Relaxed structures from a DFT study of the gas-phase ligand exchange Nb(CH3)F4 + Al(CH3)3 → Nb(CH3)2F3 + Al(CH3)2F

They can include metastable forms and fragments. Learned potentials proposed many of the starting structures.

The products' complex (1 Al, 4 C, 4 F, 12 H and 1 Nb atoms, singlet), relaxed in ωB97X-D3(BJ):
22
pbc="F F F"
Nb -1.564 0.475 -0.785
C -0.4 0.256 -2.554
H 0.167 1.171 -2.781
H -1.107 0.037 -3.372
H 0.302 -0.583 -2.427
F -2.508 1.746 -1.746
F 0.548 0.767 -0.189
F -0.801 -1.152 0.287
F -3.047 -0.64 -0.752
Al 0.94 -0.739 0.696
C 1.091 -0.415 2.607
H 1.244 -1.359 3.158
H 0.203 0.073 3.04
H 1.958 0.229 2.834
C 2.132 -1.874 -0.338
H 3.122 -1.402 -0.463
H 2.302 -2.838 0.171
H 1.753 -2.104 -1.348
C -1.572 1.909 0.787
H -0.989 2.804 0.521
H -1.147 1.456 1.696
H -2.627 2.182 0.959

The reactants' complex (1 Al, 4 C, 4 F, 12 H and 1 Nb atoms, singlet), relaxed in ωB97X-D3(BJ):
22
pbc="F F F"
Nb -0.674 -1.371 1.932
C -2.247 -0.956 0.604
H -3.135 -0.767 1.232
H -2.032 -0.088 -0.034
H -2.431 -1.852 -0.011
F -1.678 -2.797 2.555
F -0.786 -0.483 3.535
F 0.69 -2.465 1.386
F 0.27 0.175 1.213
Al 0.84 0.737 -0.654
C 2.634 1.412 -0.24
H 3.161 1.73 -1.158
H 2.608 2.289 0.43
H 3.269 0.648 0.24
C -0.591 2.04 -1.029
H -1.525 1.607 -1.428
H -0.24 2.763 -1.788
H -0.855 2.638 -0.139
C 0.694 -1.043 -1.5
H 1.449 -1.76 -1.136
H -0.294 -1.531 -1.421
H 0.873 -0.926 -2.585
